Calculated properties

compound  space group  method  result
KNaNp2Br8  P-1  r²SCAN+U  saturation magnetization 0.21 T
Ni2PdGa3  P4/mmm  r2SCAN  nickel 3d density of states at the Fermi energy per eV per nickel atom 0.49; palladium 4d density of states at the Fermi energy per eV per palladium atom 0.25; gallium 4s density of states at the Fermi energy per eV per gallium atom 0.060; gallium 4p density of states at the Fermi energy per eV per gallium atom 0.25
MnPd3Ga2  P4/mmm  r2SCAN  formation enthalpy -0.56 eV/atom
Lu2Os2Si2C  C2/m  r2SCAN  D(E_F) 0.27 per eV per atom
Sr3CaNp2N6  C2/m  r2SCAN  energy above hull (E_hull) 7 meV per atom; cohesive energy per atom 5.06 eV/atom; density 7.25 g/cc; spin-orbit-corrected formation energy per atom -1.336 eV/atom
KCrGeSe3  P21/m  HSE06  calculated min. direct gap 1.35 eV
Sr2PdIn7  P-4m2  r2SCAN  cell volume per atom 27.4 Å3/atom
C13H20N2O5  C2/c  HSE06  calculated min. direct gap 4.43 eV; bandgap calculated with spin–orbit coupling (SOC) 4.41 eV